When a Ga atom (neighbours O at 1.80, 1.83, 1.83 and 1.89 Å; nearest metal Zn at 2.90 Å; 4.4 Å from the defect) at an O vacancy holding two H (charge +1; as H2; the missing O was bonded to 1 In, 1 Ga and 1 Zn; nearest metals In at 2.1 Å, Zn at 2.4 Å, Zn at 2.9 Å, Ga at 3.0 Å and Ga at 3.2 Å) in a-InGaZnO4 cooled at a rate of 3 × 10¹² K/s is calculated with HSE06 on r2SCAN geometries (remark: a learned potential made the glass; it may ionize in a larger cell; this form is never the stable one in HSE06), the integrated s spin density within the atom's PAW sphere is 0.006 electrons, the np↑ − np↓ within the atomic PAW sphere is 0.006 electrons and the d contribution to the atomic spin moment inside the PAW sphere is 0.001 electrons.